Computed values

Q: What does r2SCAN+U give for Ruddlesden-Popper Fe2O6Sr3?
A: The mean free path at which the normalized cumulative κph reaches 0.5 at 600 K in r²SCAN+U BTE calculations is 8.4 nm and the 4-phonon to total scattering rate ratio τ_4ph⁻¹/τ_tot⁻¹ for heat-carrying modes (phonon BTE, r2SCAN+U, 600 K) is 16.0 %.